Calculated properties

Rb3AuI2 (100) surface (I4/mmm), 10.2 Å film by r²SCAN → calculated band gap 3.23 eV
RhCoPt2 (11-20) surface (R-3m), 5.4 Å film by GGA-PBEsol → calculated band gap 0.00 eV